When RbK2BiI6 in R3, No. 146 is calculated with evGW0@r2SCAN, the theoretical max. energy gap near E_F is 5.298 eV and the theoretical occupied-unoccupied gap is 5.298 eV.
When an As dopant on a Se site (next to 3 Zr) in ZrSn3S6Se2 in P3m1, No. 156 (1 in 6) is calculated with HSE06+D3(BJ), the theoretical max. energy gap near E_F is 0.627 eV and the theoretical occupied-unoccupied gap is 0.000 eV.
When a neutral vacant Al site (site 1 of 2) in ScInAlN3 in P3m1, No. 156 (36-atom cell) is calculated with vdW-DF-cx, the theoretical max. energy gap near E_F is 1.075 eV and the theoretical occupied-unoccupied gap is 0.000 eV.
We ran HISS on a Ge dopant on an O site in LiLa2FeO6 in R-3, No. 148 (1 in 24) (remark: not the ground state) and found that its theoretical max. energy gap near E_F is 1.990 eV, its theoretical occupied-unoccupied gap is 1.990 eV, its total spin moment m_s of the cell is 16 Bohr magnetons and its maximum spin magnetic moment on a single atom is 3.397 Bohr magnetons.
We ran DSH on a neutral vacant As site in AsOF in P21, No. 4 (36-atom cell) (remark: doubtful) and found that its theoretical max. energy gap near E_F is 3.647 eV.
When Te substituting for Se in SbSeCl in P63mc (1 in 18) is calculated with DSH, the theoretical max. energy gap near E_F is 1.668 eV and the theoretical occupied-unoccupied gap is 1.668 eV.
We ran HSE06 on Bi substituting for Te (next to 2 Cd and 2 Mg) in MgCd3Te4 in Amm2 (1 in 16) and found that its theoretical max. energy gap near E_F is 1.366 eV and its theoretical occupied-unoccupied gap is 0.000 eV.
We ran r2SCAN+rVV10 on ReSi5N8 in P1, No. 1 (middle pair) (remark: doubtful) and found that its theoretical max. energy gap near E_F is 0.853 eV.
When SrY2F8 in C2, No. 5 is calculated with HSE06, the theoretical max. energy gap near E_F is 8.891 eV and the theoretical occupied-unoccupied gap is 8.891 eV.
When a neutral Ni-on-As antisite in NiBiAsO5 in P-1 (32-atom cell) is calculated with DD-r2SCANH (remark: doubtful), the theoretical max. energy gap near E_F is 1.715 eV.
When P substituting for Se (site 3 of 5) in Zn6Se5Te in Cm (1 in 15) is calculated with r2SCAN, the theoretical max. energy gap near E_F is 1.564 eV and the theoretical occupied-unoccupied gap is 0.000 eV.
When an As dopant on a N site in YTiNO2 in I212121, No. 24 (1 in 8) is calculated with GW (G0W0 from HSE06), the theoretical max. energy gap near E_F is 2.227 eV and the theoretical occupied-unoccupied gap is 2.227 eV.
When ErAgW2O8 in C2/m is calculated with PBEsol, the theoretical max. energy gap near E_F is 2.005 eV and the theoretical occupied-unoccupied gap is 0.661 eV.
We ran r2SCAN+D3(BJ)-ATM on a neutral vacant Zr site in Ba2ZrGeO6 in Fm-3m, No. 225 (40-atom cell) (remark: doubtful: the moment doesn't fit the electron count, so bands are partly filled on this k-mesh) and found that its theoretical max. energy gap near E_F is 4.551 eV and its theoretical occupied-unoccupied gap is 0.000 eV.
We ran BLYP on As substituting for P in IrPTe in Pca21 (1 in 8) and found that its theoretical max. energy gap near E_F is 0.868 eV and its theoretical occupied-unoccupied gap is 0.868 eV.
In the lab, undoped MgSiP2 (chalcopyrite, I-42d) shows a band gap of 2.03 eV (298 K, pseudodirect, E perpendicular to c, photoconductivity). When a Ru dopant on a Si site in chalcopyrite MgSiP2 in I-42d, No. 122 (1 in 10) is calculated with evGW@r2SCAN, the theoretical max. energy gap near E_F is 0.975 eV and the theoretical occupied-unoccupied gap is 0.975 eV.